transition-state theory on RPBE predicts that an isolated aluminum adatom on the (0001) surface of cobalt subjected to 1.5% tensile biaxial strain (remark: not checked against measurements; only a scale, as the barrier is under 3 kT) has a surface-diffusion hop rate per path, lowest-barrier direction, 25 °C of 4.7e+11 s⁻¹, a surface-diffusion hop rate per path, lowest-barrier direction, 100 °C of 6.3e+11 s⁻¹, a surface-diffusion hop rate per path, lowest-barrier direction, 250 °C of 8.9e+11 s⁻¹ and a surface-diffusion hop rate per path, lowest-barrier direction, 400 °C of 1.1e+12 s⁻¹.
HSE06 + one-dimensional multiphonon theory gives the N-vacancy pair (N_O–V_O) in sapphire (aluminium oxide) (total spin moment of 1 μB in the 0 charge state and 0 μB in the -1 charge state) (remark: such values missed their lab check badly, and real capture can be far faster) a σ_n (direct multiphonon, 300 K, q = 0) of 7e-19 cm², a σ_n (direct multiphonon, 150 K, q = 0) of 3.8e-19 cm², a σ_n (direct multiphonon, 450 K, q = 0) of 2.2e-18 cm², a nonradiative electron capture coefficient at 300 K, direct multiphonon emission, for a center initially in charge state 0 of 1.3e-11 cm³/s and a thermal activation energy of σ_n near 300 K, electron capture at q = 0 of 0.05 eV.
DFT-r2SCAN gives Sb at the Si position in pentatitanium trisilicide [P6_3/mcm] a local magnetic moment on Sb of 0 μB, a relaxation volume of 9.2 Å^3, a minimum Sb-Ti distance of 2.66 Å and a minimum Sb-Si distance of 3.06 Å.
rev-vdW-DF2 gives the reaction Al(C2H5)(MeCp)* → Al(MeCp)* + C2H5* on Al-terminated D023-ZrAl3(110) (remark: this method missed its lab check) a forward activation barrier from the adsorbed reactant of 0.09 eV.
r2SCAN ΔSCF on r2SCAN+rVV10 geometries predicts that a Cl atom (bonded to 3 Ir of the surface) of reacted MoOCl4 (split into Cl3MoO (on Ir and O) and Cl (on Ir)) on Ir(111) with a quarter monolayer of O adsorbed at fcc hollows in a (2×2) pattern (areal coverage of 0.98 per square nanometer) (remark: not checked against measurements; other products may be lower) has a ΔBE(Cl 2p3/2) vs. Cl bonded to Mo in MoOCl4(g) (adsorbate-free surface work function Φ added) of -1.57 eV, a Cl 2p3/2 BE shift, initial-state part (adsorbate-free surface WF added, reference: Cl bonded to Mo in gas-phase MoOCl4) of 1.28 eV and a Cl 2p3/2 BE shift due to final-state effects, referenced to Cl bound to Mo in MoOCl4 vapor (WF of the adsorbate-free surface added to the BE) of -2.85 eV.
PBEsol on HSE06 geometries predicts that Se at the O position in m-zirconium oxide (charge -1, spin 1/2, on the O site with 3 Zr at a mean 2.09 Å, about C1 symmetry, nucleus: Zr with 7 O at 2.04 to 2.34 Å and 1 Se at 3.42 Å, 4.03 Å from the atom with the most spin) has a site spin magnetisation (Voronoi-cell integration) of 0.037 electrons.
rev-vdW-DF2 gives the band of the symmetric Ru-C stretch of CH2 bonded to C and two Ru (mixed with the skeletal bend at CH2 bonded to C and two Ru; one mode per cell) at the reacting site after the step ZnEt2 → ZnEt* + Et* on ruthenium(0001) carrying a quarter monolayer of oxygen in hcp hollows, (2×2) (slab model with a cell area of 1.0 nm²) (remark: not checked against measurements; the product may have lower forms) an infrared band strength per cell for out-of-plane polarisation of 0.0 km/mol.
LAK on r2SCAN geometries predicts that ZnO (P63mc) with La on 1.39% of the Zn sites (5.9×10²⁰ cm⁻³) (periodic array of neutral dopants, at the undoped r2SCAN lattice, no spin-orbit coupling) (remark: not checked against measurements) has a v_doped/v_undoped (band velocity at the Fermi surface, supercell folding corrected) of 0.99, a fraction of spectral weight remaining in the unfolded band at the Fermi surface (FS) of 97 %, a La-projected weight of the band at E_F of 0.6 % and a site-projected band weight at the Fermi surface (replaced atom, before doping) of 0.7 %.
PBEsol on r2SCAN geometries gives an interstitial Ga atom in iridium monosilicide [Pnma] (remark: not checked against measurements; it pushes an atom of Si off its site) a dissolution energy of Ga, referenced to bulk Ga of 2.05 eV.
DFT-HSE06 gives Si on B's site next to a vacancy of N in BN [F-43m] (charge +1, spin 1/2, about Cs symmetry, nucleus: N with 4 B at 1.55 to 1.57 Å, 1.55 Å from the atom with the most spin, mean of 2 alike) an isotropic ¹⁴N hfcc of 7.21 MHz, a nitrogen-14 anisotropic hyperfine parameter (A∥ − a)/2 of 1.41 MHz, a ¹⁴N NQCC of 0.39 MHz, a quadrupole asymmetry parameter of 0.86, a site spin magnetisation (Voronoi-cell integration) of 0.021 electrons and a s-orbital spin population in the atom's PAW sphere of 0.002 electrons.
harmonic transition-state theory on RPBE//rev-vdW-DF2 predicts that the elementary step Ni(CH2CHCH2)2* → Ni(CH2CHCH2)(CH2CHCH)* + H* on δ-phase Ni2Si(100) in the b < a < c axis setting (Ni termination) with I pre-adsorbed at 4.8 per nm² (periodic surface cell of 1.05 square nanometres) (remark: close to its periodic image, so may depend on the cell's size; may be too fast, as any rise to the separated fragments isn't counted; the reactant is unbound in this method, so this means little) has a log10 k_fwd (s⁻¹) at 200 °C of 1.3, a log10 k_fwd (s⁻¹) at 300 °C of 3.2 and a log10 k_fwd (s⁻¹) at 400 °C of 4.6.
DFT-r2SCAN gives an O atom (bonded to 1 In and 3 Zn; 2.93 Å from the defect) at an O vacancy holding one H (charge -1; as H on metal; the missing O was bonded to 3 In and 1 Zn; nearest metals In at 2.0 Å, Zn at 2.4 Å, In at 2.4 Å, In at 2.5 Å and Zn at 2.9 Å) in a-InGaZnO (In:Ga:Zn = 2:1:3) (remark: not checked against measurements; a learned potential made the glass; metals trap two of the electrons, and in HSE06 such forms are almost never as stable as charge +1; includes a lasting rearrangement of the glass; without the cell's charged background, about 0.2 eV higher per unit of positive charge; with the core hole its sign may differ) an O 1s binding energy shift without final-state effects, relative to the O average in the defect-free film of -0.41 eV and an O 1s BE shift (initial state only, same atom, defective minus pristine) of 0.10 eV.